DFT results

When a (1 1 0)-oriented surface of Ga$_4$AgCa (C2/m) (film thickness 10.2 Å) is calculated with HSE06 (remark: doubtful: the cells may differ in a second way, such as a distortion that only some of them made, so their differences needn't come from the stated change), the work function φ is 4.0 eV.

We ran OFR2 on Ti5Ge (Cmmm) and found that its density of electronic states g(E) within roughly 0.2 eV on either side of the Fermi level is 1.026 states/eV per atom.

We ran optB88-vdW on La substituting for Nb in 2H-NbS2 (P63/mmc) (1 in 8) and found that its density of electronic states g(E) within roughly 0.4 eV on either side of the Fermi level is 0.648 states/eV per atom.

When the (110) surface of TiWMoAl (F-43m) (8.8 Å film) is calculated with r²SCAN, the γ$_{surf}$ is 2.3 J m⁻².